At the SOGGA level, ordered Sn0.25Ge0.75O2 in R-3 shows a V/N of 9 A^3/atom.